1. tetragonal RuCu₂ (I4/mmm): r²SCAN crystallographic density Dx 10.28 g/cm^3, average nearest-neighbour interatomic distance 2.535 Å, lattice parameter along the a axis 2.535 Å, c 11.47 Å, average Cu-site bond length (12 nearest neighbors) 2.581 Å
2. V2AlZn2 (P1): GGA-PBEsol crystallographic density Dx 6.266 g/cm^3, average nearest-neighbour interatomic distance 2.518 Å, Al–neighbour distance averaged over the 12 closest atoms 2.739 Å, Zn–neighbour distance averaged over the 12 closest atoms 2.730 Å